## CdGa2O4 (Imma)
r²SCAN results
mean electron effective mass: 0.22 electron masses

## ZrSi4C5 (P3m1, #156)
SCAN+rVV10 results
formation energy: -0.18 eV per atom